DFT results

CsRb3Gd4O8 (R-3m) by PBEsol+SOC → highest spin moment of any atom 6.730 μB, maximum on-site orbital magnetic moment (absolute value) 0.020 μB